crystal; space group; system; theory; result; expt.
Ni₃CuGe₄; Pm; -; r²SCAN+rVV10; "density 8.07 g/cm³; energy above competing phases 48 meV/atom; cohesive energy 4.55 eV/atom; states at Fermi level 0.36 per eV per atom"; -
MnNiSi; Pnma; -; DFT (r2SCAN); "density 6.56 g/cm³; energy above competing phases -70 meV/atom; cohesive energy 4.71 eV/atom; states at Fermi level 0.24 per eV per atom"; -
Al₂IrO₅; Cmcm; -; DFT (r2SCAN); "density 6.40 g/cm³; energy above competing phases 203 meV/atom; cohesive energy 5.78 eV/atom"; -
AgTiNS; Pmn2₁; -; DFT (r2SCAN); "density 5.56 g/cm³; cohesive energy 4.88 eV/atom"; -
Ti4Si; Pbcm; -; DFT (r2SCAN); "density 4.39 g/cm³; energy above competing phases 130 meV/atom; cohesive energy 4.98 eV/atom; states at Fermi level 0.66 per eV per atom"; -
CaBi(PO4)Cl2; P-1; -; r²SCAN+rVV10; "density 4.26 g/cm³; energy above competing phases 46 meV/atom; cohesive energy 4.83 eV/atom"; -
Ni₂PdSnO₅; Pmm2; -; r²SCAN+U+rVV10; "density 6.72 g/cm³; energy above competing phases 308 meV/atom; states at Fermi level 0.24 per eV per atom"; -
HfZrSnO₅; P2₁/c; -; r²SCAN+rVV10; "density 7.50 g/cm³; energy above competing phases 20 meV/atom; cohesive energy 7.02 eV/atom"; -
Ag2MnV3Se2S6; R3m; -; r²SCAN+rVV10; "density 4.79 g/cm³; energy above competing phases 57 meV/atom; cohesive energy 4.27 eV/atom; states at Fermi level 0.39 per eV per atom"; -
In₂SiTe₅; P2₁/c; -; r²SCAN+rVV10; "density 5.32 g/cm³; energy above competing phases 58 meV/atom; cohesive energy 3.09 eV/atom"; -
FeTe₂; Pa-3; -; DFT (r2SCAN); "density 6.97 g/cm³; energy above competing phases 47 meV/atom; cohesive energy 3.11 eV/atom; states at Fermi level 0.46 per eV per atom"; "FeTe2 (Pnnm): cohesive energy = 3.02 eV per atom (atomization enthalpy at 298 K, from formation enthalpy); FeTe2 (frohbergite, Pnnm): density = 8.057 g/cm³ (calculated from X-ray cell)"
LaCu₂Au₄; Pna2₁; without spin polarization; DFT (r2SCAN); "density 13.55 g/cm³; cohesive energy 4.08 eV/atom; states at Fermi level 0.388 per eV per atom"; -